{"formula": "an isolated pair of neutral Zn and Ru atoms", "case": "lowest electronic state found, relative to the separate atoms", "xc": "scalar-relativistic r2SCAN", "remark": "not checked against measurements", "interaction energy (1.3 Å apart) [eV]": 34.25, "interaction energy (1.4 Å apart) [eV]": 22.18, "interaction energy (1.5 Å apart) [eV]": 13.82, "interaction energy (1.6 Å apart) [eV]": 8.397, "interaction energy (1.8 Å apart) [eV]": 2.664, "interaction energy (2 Å apart) [eV]": 0.418}
{"formula": "the second transition state in the aqueous cleavage of the Si-Si bond of SiF-Si across the dimer of a nine-atom cage cut from Si(100) and capped with H (a cluster model of silicon) by water", "case": "3 further explicit waters, in pure water, direct path with no adduct; at this point: 2 H transfers", "xc": "B3LYP-D4/C-PCM", "Si-Si distance (bond to the leaving group) [Å]": 3.935, "magnitude of the imaginary frequency [cm-1]": 974}
{"formula": "amorphous InGaZnO₄ cooled from the melt at 270 K/ps", "case": "O atom (bonded to 1 In, 1 Ga and 2 Zn; 3.80 Å from the defect) at an O vacancy (charge 0; the missing O was bonded to 1 In, 1 Ga and 2 Zn; nearest metals Zn at 1.8 Å, Ga at 1.9 Å, In at 2.0 Å, Zn at 2.5 Å and Zn at 3.7 Å)", "xc": "LAK on r2SCAN geometries", "remark": "such values missed their lab check; a learned potential made the glass", "quadrupole coupling C_Q of ¹⁷O [MHz]": -2.23}
{"formula": "CF₃CHO → CF₂CHO + F (gas phase)", "case": "parent molecule: trifluoroacetaldehyde", "xc": "r2SCAN-D4//ωB97X-D3(BJ)", "remark": "not checked against measurements", "bond dissociation energy at 0 K [eV]": 4.58}
{"formula": "Cl-covered Si(001)-2×1", "case": "reaction GeCl2(g) + Cl* → GeCl3* (insertion in a surface bond) at a surface Ge atom next to Ge, 2.36 nm² cell", "xc": "ωB97M-V//r2SCAN+rVV10", "remark": "not checked against measurements", "adsorption energy before reaction (negative if bound) [eV]": -0.40, "reaction energy (from the separated reactants to the product) [eV]": -0.67}
{"formula": "Mo(110), with half a layer of O in threefold hollows (2×1)", "case": "surface O atom (bonded to 3 Mo, and to Mg of the adsorbate; 0.1 Å above the adsorbate-free surface's top heavy atom; one of 2 alike) beside intact adsorbed MgCp2, coverage 0.89 per nm²", "xc": "r2SCAN on r2SCAN+rVV10 geometries", "remark": "partly dissociated, with a bond stretched by over 18%", "Bader charge of O (ground state) [e]": -1.23, "Bader charge of O (with the core hole, counting its charge) [e]": -0.83}
{"formula": "Tl segregated at the Σ7 (321)[-111] symmetric tilt grain boundary in fcc Au", "case": "solute concentration at the boundary of 1 atom/0.95 nm²", "xc": "RPBE", "remark": "the same calculation in r2SCAN missed its lab check", "segregation energy from a substitutional site in bulk Au (negative if bound) (most stable site) [eV]": -0.45}
{"formula": "non-crystalline In–Ga–Zn oxide with [In]:[Ga]:[Zn] = 1:1:4", "case": "H atom (neighbours Zn at 1.70 Å (which has 3 O), In at 1.91 Å (5 O); nearest O at 2.50 and 2.69 Å) at interstitial H (charge -1; as H on metal; nearest metals Zn at 1.7 Å, In at 1.9 Å, Zn at 2.5 Å, In at 2.9 Å and Zn at 3.2 Å)", "xc": "DFT (r2SCAN)", "remark": "such values missed their lab check, which had only other elements; a learned potential made the glass; usually not the lowest form at this charge", "quadrupole coupling C_Q of ²H [MHz]": 0.072, "field-gradient asymmetry η": 0.06}
{"formula": "non-crystalline In–Ga–Zn oxide with [In]:[Ga]:[Zn] = 1:3:2", "case": "Zn atom (bonded to 3 O; to 4 O without the defect; 2.70 Å from the defect) at an O vacancy (charge +2; the missing O was bonded to 2 Ga and 1 Zn; nearest metals Ga at 2.3 Å, Zn at 2.7 Å, Ga at 3.2 Å, Ga at 3.4 Å and Zn at 3.5 Å)", "xc": "HSE06 on r2SCAN geometries", "remark": "such values missed their lab check; a learned potential made the glass", "quadrupole coupling C_Q of ⁶⁷Zn [MHz]": 53.3}
{"formula": "zinc blende AlN with Gd on 16.7% of the cation sites", "case": "stress-free, one quasi-random Al40Gd8N48 cell", "xc": "r2SCAN+rVV10", "mean Bader charge of Al [e]": 2.48, "mean Bader charge of Gd [e]": 1.84, "mean Bader charge of N [e]": -2.38}
{"formula": "rhodium metal", "sg": "Fm-3m, no. 225", "case": "cleavage fracture along a (111) sheet of N_i defects, 4.0 N atoms/nm² (1 per 4 primitive surface cells), charge-neutral supercell, cleaved between atomic layers 2.19 Å apart", "xc": "DFT (r2SCAN)", "traction (at a rigid opening of 0.25 Å) [GPa]": 25.0, "traction (at a rigid opening of 0.45 Å) [GPa]": 28.6, "traction (at a rigid opening of 0.65 Å) [GPa]": 25.8, "traction (at a rigid opening of 0.9 Å) [GPa]": 19.7, "traction (at a rigid opening of 1.4 Å) [GPa]": 9.85, "traction (at a rigid opening of 2.2 Å) [GPa]": 3.06}
{"formula": "single interstitial Ta atom in a-Ta₃₆Si₁₄N₅₀", "case": "optimized from starting points in the largest free-volume pockets, avg. over sites", "xc": "PBEsol on r2SCAN geometries", "remark": "not checked against measurements; a learned potential made the glass; the glass settled further at some sites", "solution energy (against bulk Ta) [eV]": -0.87}
{"formula": "non-crystalline In–Ga–Zn oxide with [In]:[Ga]:[Zn] = 2:1:1", "case": "O atom (bonded to 2 In, 1 Ga and 1 Zn; 3.95 Å from the defect) at an O vacancy holding two H (charge 0; as two H on metals; the missing O was bonded to 4 In; nearest metals In at 1.9 Å, In at 2.4 Å, In at 2.6 Å, In at 3.5 Å and In at 3.6 Å)", "xc": "HSE06 on r2SCAN geometries", "remark": "such values missed their lab check; a learned potential made the glass; includes a lasting rearrangement of the glass", "quadrupole coupling C_Q of ¹⁷O [MHz]": 1.19}
{"formula": "gaseous SeI2", "case": "name: selenium diiodide", "xc": "ωB97M-V//ωB97X-D3(BJ)", "Se 4p share of the extra electron's orbital in the relaxed anion [%]": 48, "I 5p share of the extra electron's orbital in the relaxed anion [%]": 47, "root-mean-square radius of the extra electron's orbital in the relaxed anion [Å]": 2.4}
{"formula": "gas-phase dissociative ionization e⁻ + InMe(SiMe3) → InMe⁺ + SiMe3 + 2 e⁻", "xc": "r2SCAN-D4//ωB97X-D3(BJ)", "remark": "not checked against measurements", "thermochemical threshold energy at 0 K [eV]": 8.35}
{"formula": "N dangling bond bonded to two Si and one Ga, close to the interface of Si₃N₄ on polar GaN faces", "case": "1.1 Å into the amorphous Si3N4 from interface 1, the Ga face, (0001), of GaN against Si3N4, total charge 0, reaction: N-H + H′2 → N-H′ + HH′", "xc": "HSE06 + transition-state theory with a kT/h prefactor", "remark": "one path at one site in one model; not checked against measurements", "log10 of the zero-point-corrected forward rate per second (at 125 °C)": -23.8, "log10 of the zero-point-corrected forward rate per second (at 400 °C)": -8.5, "log10 of the zero-point-corrected reverse rate per second (at 125 °C)": -23.8, "log10 of the zero-point-corrected reverse rate per second (at 400 °C)": -8.5}
{"formula": "anatase titania", "sg": "I4₁/amd, no. 141", "case": "point defect In_Ti", "xc": "DD-RSH-CAM", "remark": "this method missed its lab check", "transition level above valence band (0/-1) [eV]": 1.73, "transition level below conduction band (0/-1) [eV]": 2.93}
{"formula": "4H-silicon carbide", "case": "point defect Zn_Si, 4H phase, Si h-site, charge q = 0, 2 unpaired spins, defect density 1e20 cm⁻³", "xc": "r2SCAN + T-matrix and Boltzmann transport", "remark": "this method missed its lab check; leaves out scattering by the defect's spin or reorientation; rough, as its electronic state depends on the k-points", "mean phonon-defect scattering rate from the force-constant change alone (2 THz) [ns⁻¹]": 0.35, "mean phonon-defect scattering rate from the force-constant change alone (3 THz) [ns⁻¹]": 1.8, "mean phonon-defect scattering rate from the force-constant change alone (4 THz) [ns⁻¹]": 6.0, "mean phonon-defect scattering rate from the force-constant change alone (6 THz) [ns⁻¹]": 48, "mean phonon-defect scattering rate from the force-constant change alone (8 THz) [ns⁻¹]": 160, "mean phonon-defect scattering rate from the force-constant change alone (12 THz) [ns⁻¹]": 130}
{"formula": "amorphous MoO3 with 4.1 OH per nm² (a model of molybdenum's native oxide)", "case": "reaction [C4H9S]* + MoCl5 → Cl* + [C4H9S]MoCl4 at a full inhibitor layer of butanethiol (bound by BuSH + OH* → C4H9S* + H2O; 4.1 per nm²), 1.46 nm² cell, gas at 10 Pa", "xc": "transition-state theory on rev-vdW-DF2//r2SCAN+rVV10", "remark": "not checked against measurements; a lower path may exist; from a constrained structure, not a true saddle; one patch of a glass that a learned potential made; with estimated vibrations", "log10 of the net rate per site in s⁻¹, ignoring competing reactions (250 °C)": -8.4, "log10 of the net rate per site in s⁻¹, ignoring competing reactions (400 °C)": -6.7, "log10 of the net rate per site in s⁻¹, ignoring competing reactions (550 °C)": -5.5}
{"formula": "La_Al in the W(110)/a-Al₂O₃/W(110) stack with 6.2 excess O per nm²", "case": "2.9 Å from the outermost electrode plane at interface 1, site bonded to 4 O, 8.8×10¹³ cm⁻²", "xc": "DFT (PBEsol)", "remark": "one site in one model", "number of Bader electrons that the electrode gains from the defect": 0.30, "Bader charge of the La atom [e]": 2.03}
{"formula": "Mg-doped monoclinic Hf₀.₅Zr₀.₅O₂ (P21/c) with Mg on 9.38% of cation sites and charge-compensating vacancies on 4.69% of O sites", "case": "relaxed lattice parameters and positions (zero stress), one Zr₁₅Hf₁₄Mg₃O₆₁ SQS, no configurational averaging", "xc": "r2SCAN+rVV10", "effective coordination number of O": 3.4, "mean bond length of O [Å]": 2.124}
{"formula": "amorphous Si3N4 with 4.3 NH2 and 4.3 NH per nm²", "case": "reaction C6H4N3* + H2O → benzotriazole + OH* at a full inhibitor layer of benzotriazole (bound by benzotriazole + NH2* → C6H4N3* + NH3; 3.4 per nm²), 1.16 nm² cell, gas at 10 Pa", "xc": "transition-state theory on r2SCAN+rVV10", "remark": "this method missed its lab check on layers' densities and losses; its edge-sharing tetrahedra may be unusually reactive; one patch of a glass that a learned potential made; the saddle covers only part of the step; the slab has a lower form; the top comes before the co-reactant splits", "Arrhenius activation energy of the reaction from the adsorbed state (250 °C) [eV]": 1.74, "log10 of the prefactor of the reaction from the adsorbed state in s⁻¹ (250 °C)": 11.2, "log10 of the rate constant of the reaction from the adsorbed state in s⁻¹ (250 °C)": -5.6, "log10 of the reverse rate constant in s⁻¹ (250 °C)": -6.4, "log10 of the reaction probability per collision (250 °C)": -16.2}
{"formula": "one Cs atom on free-standing pristine hexagonal bilayer SiO2", "case": "at the transition state for passing through", "xc": "r2SCAN+rVV10", "distance from the sheet's mid-plane [Å]": 1.91, "Bader charge of Cs [e]": 0.80, "Hirshfeld moment of Cs [μB]": 0.06, "net spin moment [μB]": 1, "shortest Cs-O distance [Å]": 2.73, "shortest Cs-Si distance [Å]": 3.14}
{"formula": "the gas-phase dissociation SiHFBrI → SiHFI + Br", "xc": "ωB97M-V//ωB97X-D3(BJ)", "remark": "not checked against measurements", "bond dissociation energy at 0 K [eV]": 3.98}